crystal & system & method & remark & AEA [eV] & vertical detachment energy (VDE) of the anion [eV] \\
\hline
gaseous CS & name: carbon monosulfide & B2GP-PLYP-D3(BJ)//ωB97X-D3(BJ) & not checked against measurements & 0.06 & 0.19 \\